Calculated properties

formula, symmetry, functional, remark, result
"Na(110) deposited on TiB2(10-12), fit 3", -, r²SCAN+rVV10, -, interfacial work of separation 1.59 J/m2; shortest interatomic distance across the interface 2.53 Å; ΔΦ (Na relative to TiB2) -2.19 eV
C2/c ZnSiO3(110) on R-3c Ga2O3(10-11), -, r²SCAN+rVV10 with HSE06 band edges, -, valence band offset Ev(ZnSiO3) − Ev(Ga2O3) -0.153 eV; conduction band offset Ec(ZnSiO3) − Ec(Ga2O3) 0.762 eV
TaBO4(100) on InGaP2(100) [zincblende (110)], -, r²SCAN+rVV10 with HSE06 band edges, -, valence band offset Ev(TaBO4) − Ev(InGaP2) -3.14 eV; conduction band offset Ec(TaBO4) − Ec(InGaP2) 0.372 eV
BaWO4(001) on BaO2(001), -, r²SCAN+rVV10 with HSE06 band edges, -, valence band offset Ev(BaWO4) − Ev(BaO2) -1.74 eV; conduction band offset Ec(BaWO4) − Ec(BaO2) 0.615 eV
monoclinic HfO2(11-1) on BaSe(100), -, r²SCAN+rVV10 with HSE06 band edges, -, valence band offset Ev(HfO2) − Ev(BaSe) -2.43 eV; conduction band offset Ec(HfO2) − Ec(BaSe) 0.569 eV
Ba6BiP3, No. 11, r²SCAN+rVV10, -, G-modulus 12 GPa; modulus of elasticity 31 GPa
Au(110) deposited on HfS3(001), -, r²SCAN+rVV10, this method failed a lab check: work of separation, interfacial work of separation 0.677 J/m2
V(110) deposited on As2Se3(010), -, r²SCAN+rVV10, -, shortest interatomic distance across the interface 2.39 Å; interface dipole -0.513 eV
Pt with Ta in solid solution (500 K), -, r2SCAN, -, grain boundary segregation free energy -0.076 eV; grain boundary segregation energy for the lowest-energy site -0.214 eV; solute misfit volume 1.49 Å³
FeRh(111) deposited on ZrB2(0001), -, r²SCAN+rVV10, -, interfacial work of separation 4.82 J/m2; shortest interatomic distance across the interface 1.98 Å; ΔΦ (FeRh relative to ZrB2) -1.46 eV
interface of SrHfO3 with KTa0.5Nb0.5O3 (substrate: SrHfO3(001)), -, a dielectric-dependent hybrid + SOC, -, valence band offset Ev(SrHfO3) − Ev(KTa0.5Nb0.5O3) -0.607 eV; calculated band gap of SrHfO3 6.44 eV; calculated band gap of KTa0.5Nb0.5O3 3.10 eV
AuZn(110) deposited on RbHgF3(110), -, r²SCAN+rVV10, this method failed a lab check: work of separation, interfacial work of separation 1.50 J/m2